Calculated properties

Si(100)-(2×1), with one F on each dimer atom, O atom (in CO2; bonded to C) of reacted CO2 (inserted into a surface Si-Si bond), coverage 0.85 per nm² by r²SCAN on r²SCAN+rVV10 geometries (remark: other products may be lower) → atoms-in-molecules (AIM) charge on O in the ground state -1.09 e
gaseous SnCl2, name: tin dichloride by G0W0@ωB97X-D3(BJ)//ωB97X-D3(BJ) (remark: not checked against measurements) → vertical ionization energy from occupied level 8 (counted from the HOMO, degenerate levels as one) 24.8 eV
bond-breaking step CH₃CH₂OH* → CH₃CHOH* + H* on oxygen-precovered molybdenum (110), 10.7 O nm⁻², periodic surface cell of 1.12 square nanometres by harmonic transition-state theory on RPBE//rev-vdW-DF2 (remark: the layer rearranges into a lower form than its reference; the layer has a lower arrangement that the search missed) → log10 of the backward rate constant in site⁻¹ s⁻¹ at 300 °C and unit coverages 2.8
wurtzite gallium mononitride, Be substitutional on Ga, charge -1, C3v symmetry, local vibrational mode: the highest of 2, 2-fold degenerate, in a phonon gap by RPBE at r²SCAN's lattice (remark: its lab check passed, but had no case like this) → harmonic vibrational wavenumber 466 cm^-1
fluorite calcium difluoride, O substitutional on F, net spin moment: 0 μB for charge +1, 1 μB for charge 0 by DD-r²SCAN (remark: a lower electronic state was found; one vibration describes it poorly; the carrier changes its orbital on the way; from an extrapolated curve; such barriers missed their lab check, and real ones can be far lower) → classical barrier to hole trapping by the defect in charge state 0, from configuration-coordinate curves 0.04 eV
amorphous In-Zn oxide (In:Zn = 5:1), In atom (with a share of the trapped electrons; neighbours O at 2.19, 2.21, 2.22, 2.49 and 2.55 Å; nearest metal In at 2.81 Å; 3.54 Å from the defect) at interstitial H (charge -1; as a hydroxyl; nearest metals Zn at 2.4 Å, In at 2.6 Å, In at 2.9 Å, In at 3.0 Å and In at 3.0 Å) by HSE06 ΔSCF on r²SCAN geometries (remark: not checked against measurements; a learned potential made the glass; the structure isn't a minimum in HSE06; it may ionize in a larger cell; metals trap two of the electrons, and in HSE06 such forms are almost never as stable as charge +1; includes a lasting rearrangement of the glass; without the cell's charged background, about 0.2 eV higher per unit of positive charge) → In 3d XPS binding energy shift vs. the mean over In atoms in the defect-free film -0.32 eV
Si–H bond-breaking reaction of the model silicon cluster Si(SiH₃)₃-H with OH⁻ in water, explicit solvation by 2 further H2O, 1 mol dm⁻³ etchant, by an associative mechanism by LC-ωPBE-D3(BJ)/SMD//B3LYP-D4 (remark: this method missed its lab check) → ΔG‡ at 25 °C (maximum rise in G from the reactants or any prior minimum) 71.7 kJ mol⁻¹, lg(k/s⁻¹) per bond from Eyring theory at 25 °C and c(etchant) = 1 mol/L 0.2
reaction Ru(Me-amd)2(CO)2* → Ru(CH3NC(CH3)NCH2)(Me-amd)(CO)2* + H* on Ru(0001) precovered with 5.7 NH per nm², 1.59 nm² cell, Me-amd: N,N'-dimethylacetamidinate by rev-vdW-DF2 (remark: this method missed its lab check on clean surfaces' barriers; the clean surface was searched harder than the layer) → transition-state destabilization relative to the clean surface, both energies referenced to the gas (positive = less stable) 1.38 eV
P out-diffusion at the Si-terminated tetragonal WSi₂(112) surface, 1.2 P atoms/nm², from the most stable subsurface site within 2.15 Å of the surface to the most stable surface site by BEEF-vdW on rescaled rev-vdW-DF2 geometries (remark: not checked against measurements; a host atom moved far off its site; metastable, as a structure with a displaced host atom lies over 1 eV lower; the saddle leads to a state with a displaced host atom; not the effective barrier, as the route passes a lower minimum that would trap the atom) → energy of the saddle point relative to the starting site, without zero-point energy 0.15 eV
4H-carborundum (space group P6₃mc), Sc-O pair (Sc(Si)–Oᵢ), 4H, Si(k) site, q = 0, S = 1/2, approx. Cs symmetry by HSE06 hybrid DFT → combined contribution of all carbon atoms to the net spin magnetisation 0.80 electrons, combined contribution of all oxygen atoms to the net spin magnetisation 0.08 electrons, combined contribution of all scandium atoms to the net spin magnetisation 0.07 electrons, combined contribution of all silicon atoms to the net spin magnetisation 0.05 electrons
fluorinated monoclinic HfO2(-111), with 18.3 F per nm², reaction Hf* + 4 F* + CH3COOH(g) → Hf vacancy + HfF3(CH3COO)(g) + HF(g) at a top Hf atom (originally bonded to 6 F; already out on the surface, 6.3 Å from its lattice site), in a rebuilt form of the surface, 1.31 nm² cell by RPBE//r²SCAN+rVV10 (remark: r2SCAN+rVV10 missed its lab check on which materials etch; the surface has many rebuilt forms, and lower ones may exist; the surface is metastable, as it has a lower form) → overall reaction energy per removed atom 1.20 eV
monoclinic hafnium dioxide (space group P2₁/c), Ca-Nb pair (Ca(Hf)–Nb(Hf)), charge 0, spin 1/2, about C1 symmetry, nucleus: Nb with 7 O at 1.86 to 2.32 Å, part of the defect, 3.73 Å from the atom with the most spin by HSE06 hybrid DFT (remark: not checked against measurements; this charge is never the stable one) → ⁹³Nb quadrupolar coupling constant (C_Q) -74.0 MHz, asymmetry parameter of the electric-field-gradient (EFG) tensor 0.46